monoclinic HfO₂, S-Ti pair (S_O–Ti_Hf), charge +1, spin 1/2, on the O site with 3 Hf at a mean 2.08 Å, about C1 symmetry, nucleus: Hf with 6 O at 2.03 to 2.21 Å and 1 S at 2.87 Å, 2.87 Å from the atom with the most spin; HSE06 (remark: this charge is never the stable one; the isotropic part lacks core polarization); smallest-magnitude principal value of the ¹⁷⁷Hf hyperfine tensor 6.05 MHz; intermediate-magnitude principal value of the ¹⁷⁷Hf hyperfine tensor 6.40 MHz; ¹⁷⁷Hf A-tensor eigenvalue of largest magnitude 18.1 MHz